First-principles data

| crystal | space group | system | theory | remark | result |
|---|---|---|---|---|---|
| Y3NbO7 | Pnma | - | r2SCAN meta-GGA | - | direction-averaged hole mass mh (harmonic mean) 2.946 m_e |
| RbCuAg2Se2 | C2/m | - | r2SCAN+D3(BJ)-ATM | - | direction-averaged hole mass mh (harmonic mean) 0.569 m_e |
| MgCu2TiSe4 | I-4 | on the lattice of MgCu2TiS4 | HSE06 hybrid DFT | doubtful | direction-averaged hole mass mh (harmonic mean) 1.234 m_e |
| Li2TeS4 | I-42m | - | rev-vdW-DF2 | doubtful | direction-averaged hole mass mh (harmonic mean) 0.640 m_e |
| NaZrPO5 | C2/c | +3.6% biaxial strain in the (001) plane | BLYP | doubtful | direction-averaged hole mass mh (harmonic mean) 0.928 m_e |
| N3Br | Cmc21 | at 4 GPa | DFT-LDA | doubtful | direction-averaged hole mass mh (harmonic mean) 2.780 m_e |
| hexagonal MoTe2 | - | +1.5% biaxial strain in the (11-20) plane | SCAN | doubtful | direction-averaged hole mass mh (harmonic mean) 0.725 m_e |
| AgPbSeF | P4/nmm | -1% biaxial strain in the (001) plane | GGA-PBEsol | - | direction-averaged hole mass mh (harmonic mean) 0.543 m_e; strain energy Es 1.043 meV per atom; mean in-plane stress σ∥ (positive = tensile) -0.867 GPa |
| C3I3As3 | R-3c | at 3 GPa | r2SCAN+D3(BJ) | - | direction-averaged hole mass mh (harmonic mean) 1.033 m_e |
| C2H6Te2 | P212121 | - | rVV10 | - | direction-averaged hole mass mh (harmonic mean) 0.983 m_e |
| RbScI4O12 | C2 | - | r2SCAN meta-GGA | doubtful | direction-averaged hole mass mh (harmonic mean) 3.171 m_e |
| NaCuI6 | P-1 | - | r2SCAN+SOC | - | direction-averaged hole mass mh (harmonic mean) 1.596 m_e |
| GaB3N4 | Imm2 | - | DFT-LDA | doubtful | direction-averaged hole mass mh (harmonic mean) 0.764 m_e |
| ordered Cs0.5K1.5S | P-4m2 | - | vdW-DF-C09 | - | direction-averaged hole mass mh (harmonic mean) 1.984 m_e; Hill-averaged shear modulus GH 6.97 GPa; VRH Young's modulus 18.83 GPa; c11 31.12 GPa; c12 19.14 GPa |
| InBiNb2O8 | I-4 | - | GAM | - | direction-averaged hole mass mh (harmonic mean) 2.071 m_e |
| LiZn2ScO4 | I-42m | - | OFR2 | - | direction-averaged hole mass mh (harmonic mean) 2.830 m_e |
| CaNbNO2 | I4/mcm | - | GAM | - | direction-averaged hole mass mh (harmonic mean) 0.377 m_e |
| C6Cl4O2 | P21/c | at 3 GPa | r2SCAN+D3(BJ) | - | direction-averaged hole mass mh (harmonic mean) 1.731 m_e |
| InGaS3 | Cmc21 | -1% uniaxial strain along [001] | rev-vdW-DF2 | - | direction-averaged hole mass mh (harmonic mean) 0.771 m_e; strain energy Es 0.817 meV per atom; axial stress under uniaxial loading (tensile positive) -1.055 GPa |
| Ga2S2Te | I41md | -3% biaxial strain in the (110) plane | r2SCAN meta-GGA | - | direction-averaged hole mass mh (harmonic mean) 0.539 m_e |
| TiSiC2 | P63mc | +1.5% uniaxial strain along [11-20] | DFT-LDA | doubtful | direction-averaged hole mass mh (harmonic mean) 1.499 m_e |
| W2N3Cl3 | Pm | - | rVV10 | doubtful | direction-averaged hole mass mh (harmonic mean) 0.832 m_e |
| In6AlAs6P | R3m | - | r2SCAN meta-GGA | - | direction-averaged hole mass mh (harmonic mean) 0.085 m_e |
| Na2CdBr4 | Cmmm | -1.5% uniaxial strain along [001] | GGA-PBEsol | doubtful | direction-averaged hole mass mh (harmonic mean) 1.579 m_e |